Calculated properties

Formula	Symmetry	System	Method	Result	experimental value
B6 Hf3 Nb2	Cmmm, No. 65	-	DFT (r2SCAN)	density 10.31 g/cm³; energy above competing phases 9 meV/atom; cohesive energy 7.17 eV/atom; states at Fermi level 0.25 per eV per atom	-
LaNiP	I41md	-	DFT (r2SCAN)	density 6.63 g/cm³; energy above competing phases 11 meV/atom; cohesive energy 5.26 eV/atom; states at Fermi level 0.48 per eV per atom	-
Ga7 Li7 Mg2 O16	P2/m, No. 10	-	DFT (r2SCAN)	density 4.93 g/cm³; energy above competing phases 37 meV/atom; cohesive energy 4.74 eV/atom	-
C1 Ir3 Mg2 Rh3	R3m, No. 160	-	DFT (r2SCAN)	density 12.80 g/cm³; energy above competing phases 22 meV/atom; cohesive energy 5.67 eV/atom; states at Fermi level 0.54 per eV per atom	-
Fe3 Os1 Si2 Ti2	R3m, No. 160	-	DFT (r2SCAN)	density 8.88 g/cm³; energy above competing phases 34 meV/atom; cohesive energy 5.65 eV/atom	-
rock-salt scandium monoarsenide	-	-	r²SCAN+rVV10	density 4.90 g/cm³; cohesive energy 5.25 eV/atom; states at Fermi level 0.11 per eV per atom	cohesive energy 945 kJ/mol, or 4.9 eV per atom (heats of formation)
H6 Mg2 Ru1	Fm-3m, No. 225	-	r²SCAN+rVV10	density 3.62 g/cm³; energy above competing phases -103 meV/atom; cohesive energy 3.11 eV/atom	-
ditantalum silicide	I4/mcm, No. 140	-	DFT (r2SCAN)	density 13.49 g/cm³; energy above competing phases -4 meV/atom; cohesive energy 7.47 eV/atom; states at Fermi level 0.47 per eV per atom	density 13.5 g/cm³ (C16, calculated from lattice constants)
Ca1 I3 Tl1	Pnma, No. 62	-	r²SCAN+rVV10	density 5.36 g/cm³; energy above competing phases 6 meV/atom; cohesive energy 3.19 eV/atom	-
Sr2CaTeO6	R-3	-	DFT (r2SCAN)	density 5.22 g/cm³; energy above competing phases 7 meV/atom; cohesive energy 5.11 eV/atom	-
O2 Pb3 Se1	C2/m, No. 12	-	DFT (r2SCAN)	density 7.34 g/cm³; energy above competing phases 64 meV/atom; cohesive energy 3.75 eV/atom	-
Pd1 Rb2 Sr6	P-3m1, No. 164	-	r²SCAN+rVV10	density 2.69 g/cm³; cohesive energy 2.07 eV/atom; states at Fermi level 0.49 per eV per atom	-
Cd3 Cl16 Hg1 Li8	P2/m, No. 10	-	r²SCAN+rVV10	density 3.25 g/cm³; energy above competing phases 10 meV/atom; cohesive energy 3.14 eV/atom	-
In3Zr4N3	P-6m2	no spin	DFT (r2SCAN)	density 7.38 g/cm³; cohesive energy 5.60 eV/atom; states at Fermi level 0.499 per eV per atom	-
Fe5 S12	P-1, No. 2	spin-unpolarized	r²SCAN+rVV10	density 4.57 g/cm³; cohesive energy 4.06 eV/atom; states at Fermi level 0.19 per eV per atom	-
F1 Gd3 O4	I-4m2, No. 119	-	DFT (r2SCAN)	density 7.15 g/cm³; energy above competing phases 193 meV/atom; cohesive energy 6.71 eV/atom	-